DFT results

DFT-r2SCAN gives the (11-20) face of SnHfGe₂ (R3m) (d_slab = 4.3 Å) (remark: doubtful: it includes the strain energy of another functional's geometry) a γ_surf of 0.69 J m⁻². PET-OMat-S (machine-learned potential) gives the (100) face of orthorhombic NiGe (Pnma) (d_slab = 5.3 Å) a γ_surf of 1.52 J m⁻². PBE+D3(BJ) gives the (11-20) surface of InGaAs2 (R3m) (10.6 Å film) (remark: doubtful: it includes the strain energy of another functional's geometry) a γ_surf of 0.70 J m⁻². DFT-PBEsol gives the (100) surface of Ni4As3Bi (Imm2) (3.7 Å film) a γ_surf of 0.70 J m⁻². PET-MAD-S 1.6 (machine-learned potential) gives the (110) face of HfTiN₂ (P4/mmm) (d_slab = 8.8 Å) a γ_surf of 1.33 J m⁻². DFT-PBE gives the (001) face of rock-salt MgO (d_slab = 4.2 Å) (remark: doubtful: it includes the strain energy of another functional's geometry) a γ_surf of 0.80 J m⁻². In experiments on the (001) surface of MgO (Fm-3m), the surface energy is 1.2 J/m² (rock-salt, (001) face). PET-MAD-S 1.6 (machine-learned potential) gives the (10-10) face of Rb₂SnF₆ (P-3m1) (d_slab = 16.1 Å) a γ_surf of 0.25 J m⁻². PET-MAD-S 1.6 (machine-learned potential) gives the (101) face of Zr₂Si (I4/mcm) (d_slab = 4.1 Å) a γ_surf of 1.98 J m⁻². MACE-MPA-0 (machine-learned potential) predicts that the (010) surface of Hf3CoPd2Ge3 (Amm2) (17.7 Å film) has a γ_surf of 1.96 J m⁻². DFT-r2SCAN predicts that the (111) surface of fluorite-type CoSi2 (Fm-3m) (18.4 Å film) has a γ_surf of 1.68 J m⁻². PET-OMat-S (machine-learned potential) gives the (11-20) face of γ-MoC (d_slab = 7.2 Å) a γ_surf of 3.46 J m⁻². DFT-PBE predicts that the (111) surface of Au (Im-3m) (8.6 Å film) has a γ_surf of 0.88 J m⁻². Experiment gives Au (Fm-3m) a mean surface energy of 1.4 J/m² (solid-vapor). WC gives the (010) face of HfTiSi₄ (Amm2) (d_slab = 7.2 Å) (remark: doubtful: it includes the strain energy of another functional's geometry) a γ_surf of 2.13 J m⁻². DFT-PBEsol predicts that the (110) face of Hf₂RuNi (P4/mmm) (d_slab = 4.5 Å) has a γ_surf of 1.88 J m⁻². DFT (LDA) gives the (110) face of CaB₆ (Pm-3m) (d_slab = 8.8 Å) (remark: doubtful: it includes the strain energy of another functional's geometry) a γ_surf of 3.23 J m⁻². DFT-r2SCAN gives the (001) surface of VW2Si6 (Immm) (4.8 Å film) (remark: doubtful: it includes the strain energy of another functional's geometry) a γ_surf of 2.90 J m⁻².